Simulation summary

Mn2GeS4 in I41/amd, no. 141 by optPBE-vdW => average DOS within approximately ±0.4 eV of the Fermi level 0.676 states/eV per atom, degree of spin polarisation around EF -44.38 %, largest on-site spin moment 1.788 μ_B; vs measured: Mn2GeS4 (orthorhombic, Pnma): ordered moment 4.7 μB (for Mn, 4.2 K)
Sr3In4Al2 in C2/m, no. 12 by r2SCAN meta-GGA => average DOS within approximately ±0.2 eV of the Fermi level 0.373 states/eV per atom
GeSb4STe6 in P-3m1, no. 164, Cd_Sb center (next to 6 Te), substituted fraction x = 1/16 by rVV10 => substitution energy E_sub -0.1 eV
CaMnIn4Se8 in R3m, no. 160 by PBEsol+DMFT => max. long-lived d moment (PM state) 4.535 μ_B, maximum equal-time d-shell moment 4.575 μ_B
Cu5GaAl2 in I4/mmm, no. 139, (100) slab, 10.5 Å thick film by r²SCAN+SOC => average DOS within approximately ±0.2 eV of the Fermi level 0.280 states/eV per atom
Co4Pt4Ni in I4/mmm by HSE06 hybrid DFT => average DOS within approximately ±0.2 eV of the Fermi level 0.443 states/eV per atom, degree of spin polarisation around EF -38.90 %, largest on-site spin moment 2.237 μ_B
TiMoSe3Te in P3m1, S substituting for Se (site 2 of 3), 1 in 12 by MACE-MPA-0 (machine-learned potential) (remark: doubtful: it includes the strain energy of another functional's geometry) => substitution energy E_sub -0.1 eV
Pb2HgS3 in C2/m, (100) surface, 18.0 Å film by r2SCAN meta-GGA => surface energy 0.4 J/m2
zinc-blende ZnO, Mn_Zn center, substituted fraction x = 1/27 by DFT (PBEsol) => substitution energy E_sub 0.5 eV
TiPtSi2 in Pmn21, no. 31, (010) slab, 11.1 Å thick film by PBEsol+DMFT => max. long-lived d moment (PM state) 0.337 μ_B, maximum equal-time d-shell moment 1.651 μ_B, quasiparticle mass enhancement 1.187
Cu2SnP2 in P-3m1, (11-20) surface, 3.8 Å film by r2SCAN meta-GGA => electron work function 4.4 eV
CaPt3B in P-6m2, no. 187, Ga_B center, substituted fraction x = 1/6 by DFT (PBEsol) => substitution energy E_sub 0.1 eV
ordered Cd0.25Hg0.25Zn0.5Se0.125S0.875 in Pm, no. 6 by PET-OMAD-S (machine-learned potential) => bulk elastic modulus 64 GPa
Co3Ag in P-6m2, no. 187, (11-20) slab, 6.4 Å thick film by HSE06 hybrid DFT => average DOS within approximately ±0.2 eV of the Fermi level 0.260 states/eV per atom, degree of spin polarisation around EF -27.07 %, largest on-site spin moment 2.137 μ_B
BiIn2SbTe6 in Cm by HSE06+D3(BJ) => theoretical width of the largest electronic gap close to EF 0.402 eV, theoretical electronic gap between occupied and empty levels 0.402 eV
Co3Ni3Cu10 in Cmmm by r2SCAN meta-GGA => ΔEf 0.1 eV per atom